r²SCAN+rVV10 predicts that CsGdZnSe3 (space group Cmcm) has a bulk modulus of 28 GPa.